Simulation summary

| Crystal | Symmetry | System | Functional | Remark | Substitutional energy [eV] |
|---|---|---|---|---|---|
| Ti$_{2}$AlC MAX phase | - | O-on-C substitution, site fraction 1/8 | vdW-DF2 | doubtful: it includes the strain energy of another functional's geometry | -3.6 |
| TiMnAl2 | P4/mmm | Fe substituting for Mn, 1 in 8 | BEEF-vdW | doubtful: it includes the strain energy of another functional's geometry | 0.1 |
| InGaN$_{2}$ | Cm, #8 | As-on-N substitution (site 8 of 8), site fraction 1/16 | TM | doubtful: it includes the strain energy of another functional's geometry | 1.7 |
| SrAu$_{2}$In | R$\bar{3}$m, #166 | Sn-on-In substitution, site fraction 1/8 | WC | doubtful: it includes the strain energy of another functional's geometry | 0.0 |
| BaLaPd2Ga2 | P-3m1 | Au substituting for Pd, 1 in 8 | HSE06 | doubtful | 0.2 |
| MnGaGe | P4/nmm, #129 | Cu-on-Ge substitution, site fraction 1/8 | HSE06 | doubtful: it includes the strain energy of another functional's geometry | 0.2 |
| Ag$_{2}$ZnSnS$_{3}$Te | P1, #1 | Bi-on-Te substitution, site fraction 1/5 | PBEsol | - | 0.9 |
| La2ZnPtO6 | C2/m | Al substituting for Zn, 1 in 4 | WC | doubtful: it includes the strain energy of another functional's geometry | -2.7 |
| Ca$_{3}$PtNi$_{8}$ | R$\bar{3}$m, #166 | Sr-on-Ca substitution (20-fold site), site fraction 1/9 | PET-OMat-S (machine-learned potential) | - | 0.5 |
| CeNi$_{2}$Al$_{3}$ | P6/mmm, #191 | K-on-Ce substitution, site fraction 1/6 | PBEsol | - | 3.6 |
| copper(II) molybdate-III | P$\bar{1}$, #2 | Re-on-Cu substitution, site fraction 1/4 | r2SCAN | not the ground state; doubtful: the run may have ended in a false, metastable or unconverged electronic or spin state | -1.1 |
| BaAuCu | P$\bar{6}$m2, #187 | Cd-on-Au substitution, site fraction 1/8 | r²SCAN+SOC | doubtful: it includes the strain energy of another functional's geometry | 1.0 |